Computed values

When the reaction [C6H5FN]* + MoCl5 → Cl* + [C6H5FN]MoCl4* at a full inhibitor layer of FC6H4NH2 (bound by FC6H4NH2 → C6H5NF* + ½ H2; 2.7 per nm²) on bare W(110) (1.48 nm² cell, gas at 10 Pa) is calculated with transition-state theory on optB88-vdW//r²SCAN+rVV10 (remark: not checked against measurements; each molecule is taken to wait as the bound ion; from a constrained structure, not a true saddle; with estimated vibrations), the log10 of the reverse rate constant in s⁻¹ at 400 °C is 3.8.
When the reaction Ge-H* + MoOCl4 → Ge-Cl* + MoHOCl3 on 2×1-reconstructed Ge(100) with both atoms of each dimer terminated by one H apiece (1.28 nm² periodic slab, gas held at 10 Pa) is calculated with transition-state theory on optB88-vdW//r²SCAN+rVV10 (remark: r2SCAN+rVV10 missed its lab check on sticking probabilities), the log10 of the reverse rate constant in s⁻¹ at 250 °C is 10.2 and the lg of the reactive collision probability at the surface at 250 °C is -1.9.
We ran transition-state theory on r²SCAN+rVV10 on the reaction Hf(NEtMe)4 → HfC12H32N4(H)* (in which the surface's O-H bond parts, with what it took from the surface in brackets; Hf(NEtMe)4 = tetrakis(ethylmethylamido)hafnium) at a full inhibitor layer of trimethoxy(propyl)silane (bound by Si(nPr)(OMe)3 + H* → SiC5H13O2* + CH4O; 2.5 per nm²), less one molecule per cell, on amorphous HfO2 with 6.7 OH per nm² (1.19 nm² cell, gas at 10 Pa) (remark: not checked against measurements; one patch of a glass that a learned potential made; with estimated vibrations) and found that its log10 of the reverse rate constant in s⁻¹ at 250 °C is 11.9.
When the reaction Ru(EtCp)(NC4H4) → C11H12NRu* + H* (by C-H scission, on the surface's metal atoms; Ru(EtCp)(NC4H4) = (ethylcyclopentadienyl)(pyrrolyl)ruthenium) at a full inhibitor layer of bis(dimethylamino)dimethylsilane (bound by SiMe2(NMe2)2 → SiC4H12N* + C2H6N*; 1.1 per nm²), less one molecule per cell, on bare TiN(100) slab (1.78 nm² periodic slab, gas held at 10 Pa) is calculated with transition-state theory on optB88-vdW//r²SCAN+rVV10 (remark: not checked against measurements; its electronic state is in doubt; with estimated vibrations), the log10 of the reverse rate constant in s⁻¹ at 250 °C is -2.0.
We ran transition-state theory on optB88-vdW//r²SCAN+rVV10 on the reaction O-H* + MoO2(acac)2 → O-MoO2(acac)* + Hacac (MoO2(acac)2 = bis(acetylacetonato)dioxomolybdenum) at a full inhibitor layer of bis(dimethylamino)dimethylsilane (bound by SiMe2(NMe2)2 + H* → SiC4H12N* + C2H7N; 1.8 per nm²) on amorphous Al2O3 film surface with an areal OH density of 7.2/nm² (1.11 nm² periodic slab, gas held at 10 Pa) (remark: not checked against measurements; a higher saddle may lie on the way; an unconfirmed saddle; one patch of a glass that a learned potential made; the slab has a lower form; with estimated vibrations) and found that its log10 of the reverse rate constant in s⁻¹ at 250 °C is -1.4 and its lg of the reactive collision probability at the surface at 250 °C is -7.3.
When the reaction Ru(tmm)(CO)3 → Ru(tmm)(CO)2* + CO* (Ru(tmm)(CO)3 = tricarbonyl(trimethylenemethane)ruthenium) at a full inhibitor layer of 2,2,6,6-tetramethyl-3,5-heptanedione (enol) (bound by Hthd → C11H19O2* + ½ H2; 1.3 per nm²), less one molecule per cell, on bare Cu(111) (1.48 nm² cell, gas at 10 Pa) is calculated with transition-state theory on r²SCAN+rVV10 (remark: not checked against measurements; an unconfirmed saddle; the inhibitors move aside, over an unknown barrier; with estimated vibrations), the log10 of the reverse rate constant in s⁻¹ at 250 °C is 3.4.
When the reaction Mo(PhEt)2 → C16H19Mo* + H* (by C-H scission, on the surface's metal atoms; Mo(PhEt)2 = bis(ethylbenzene)molybdenum) on bare cubic TaN(100), distorted (1.54 nm² periodic slab, gas held at 10 Pa) is calculated with transition-state theory on optB88-vdW//r²SCAN+rVV10 (remark: r2SCAN+rVV10 missed its lab check on sticking probabilities; a higher saddle may lie on the way; a structure isn't fully relaxed; its electronic state is in doubt; the ideal slab's distortion is peculiar to this cell), the log10 of the reverse rate constant in s⁻¹ at 250 °C is -2.0 and the lg of the reactive collision probability at the surface at 250 °C is 0.0.
When the reaction C4H7O* → C3H7* + CO* at a full inhibitor layer of butanoic acid (bound by nPrCOOH → C4H7O* + O* + ½ H2; 3.9 per nm²) on clean (110) facet of Mo (A = 1.54 nm² per cell) is calculated with transition-state theory on rev-vdW-DF2//r²SCAN+rVV10 (remark: r2SCAN+rVV10 missed its lab check on layers' densities and losses; the products may lie far above their lowest places; with estimated vibrations), the log10 of the reverse rate constant in s⁻¹ at 250 °C is 12.3.